Simulation summary

formula, space group, case, method, remark, substitution energy [eV]
2H-SnS2, P-3m1, "Ge substituting for Sn, 1 in 9", MACE-MPA-0+D3(BJ) (machine-learned potential), -, 0.75
Zn₉Cu₂Ca, No. 191, "In atom occupying a Zn lattice site (8-fold site), 1 in 27", HSE, doubtful: it includes the strain energy of another functional's geometry, -0.22
NiZr₃O, No. 63, "Si atom occupying a Ni lattice site, 1 in 6", r²SCAN, -, -0.66
BiCu₄Ag, No. 216, "Mg atom occupying an Ag lattice site, 1 in 4", r²SCAN, -, -0.78